DFT results

formula & symmetry & functional & average high-frequency dielectric constant & orientationally averaged refractive index in the long-wavelength limit \\
\hline
Ca2 Ge1 Se4 & No. 40 & r2SCAN & 5.899 & 2.429 \\